First-principles data

According to rev-vdW-DF2, the cyclopentadiene/Rh(211) adsorption system has a d_min(C–Rh), adsorbate C to surface Rh of 2.15 Å and a maximum C-C bond length within the adsorbate of 1.52 Å.

According to rev-vdW-DF2, CH3CHCHC(CH3)O on Al/Rh-terminated RhAl(110) has a d_min(C–Rh), adsorbate C to surface Rh of 2.21 Å, a d_min(O–Al), adsorbate O to surface Al of 1.82 Å, a maximum C-C bond length within the adsorbate of 1.52 Å and a d(C–O) in the adsorbate of 1.35 Å.